DFT results

Crystal & Space group & Case & Method & Remark & Formation energy [eV per atom] & experiment \\
\hline
Zn₃Si₂GeS₉ & - & isolated sheet & PBE+D3(BJ) & doubtful: it includes the strain energy of another functional's geometry & -0.49 & - \\
FeS (iron(II) sulfide) & No. 129 & - & LDA & - & -0.70 & FeS (α, P-62c): formation enthalpy -100 kJ/mol (298 K) \\
Sc₈Te & No. 189 & - & r²SCAN & - & -0.33 & - \\
TaNbTe8 & P422 & - & GGA-PBEsol & - & -0.29 & - \\
SnHfO₃ & No. 148 & isolated sheet, layer number N = 1 & LDA & doubtful: it includes the strain energy of another functional's geometry & -2.78 & - \\
TiNiCd & No. 189 & - & r²SCAN & doubtful: it relaxed to a cell whose proportions differ from the given one's by over 8% & -0.07 & - \\
CdBiO₂Br & No. 11 & - & r²SCAN & doubtful: it includes the strain energy of another functional's geometry & -1.33 & - \\
AlIn7P6As2 & C2 & - & GGA-PBE & - & -0.28 & - \\
ordered InP₀.₆As₀.₄ & No. 119 & - & GGA-PBE & doubtful: it includes the strain energy of another functional's geometry & -0.23 & - \\
TaNbC & No. 8 & - & r²SCAN & - & -0.64 & - \\
ordered Hf₀.₅Zr₀.₅S₂ & No. 12 & isolated sheet, layer number N = 1 & PBE+D3(BJ) & - & -1.60 & - \\
zinc-blende AlP & F-43m & - & GGA-PBE & doubtful: it includes the strain energy of another functional's geometry & -0.63 & formation enthalpy -164.4 kJ/mol (zincblende, 298.15 K) \\
vacancy-ordered double perovskite cesium tin(IV) chloride & - & - & r²SCAN & doubtful: it includes the strain energy of another functional's geometry & -1.80 & - \\
AlB2N3 & Cmc21 & - & revPBE & doubtful: it includes the strain energy of another functional's geometry & -0.97 & - \\
3R-molybdenum diselenide & No. 160 & isolated sheet, layer number N = 1 & LDA & doubtful: it includes the strain energy of another functional's geometry & -0.68 & - \\
ThCoAu & No. 194 & - & LDA & doubtful: it includes the strain energy of another functional's geometry & -0.28 & - \\
Cr₆Cu₂CN & No. 225 & - & GGA-PBE & - & 0.07 & - \\
Sn5SiGe6 & P3m1 & - & LDA & - & 0.11 & - \\
GaAlO₃ & No. 155 & - & r²SCAN & - & -2.68 & - \\
GePbSi₂C₃Sn & No. 8 & - & PBE+D3 & doubtful: it includes the strain energy of another functional's geometry & 0.64 & - \\
TaNb₇C₂N₂ & No. 6 & - & r²SCAN & - & -0.79 & - \\
NaLiAl2Si4O12 & C2 & - & SevenNet-0 (machine-learned potential) & - & -2.79 & - \\
RuCoPt₃Al₅ & No. 38 & - & GGA-PBEsol & doubtful: it includes the strain energy of another functional's geometry & -0.83 & - \\
ordered CaI₀.₂₅Br₁.₇₅ & No. 8 & - & r²SCAN & - & -2.37 & - \\